| Formula | Space group | Method | Result |
|---|---|---|---|
| Ca2CrNbO6 | I4/m | r2SCAN+U | gap slope with pressure -5.0 meV/GPa; computed gap slope with log volume 0.89 eV; computed least direct gap slope with log volume -0.24 eV; log moment slope with log volume 0.19; hydrostatic bulk modulus 180 GPa |
| Mg2(AsO4)F | Cc, No. 9 | DFT (r2SCAN) | gap slope with pressure 52.1 meV/GPa; computed gap slope with log volume -5.66 eV; computed least direct gap slope with log volume -5.71 eV; hydrostatic bulk modulus 109 GPa |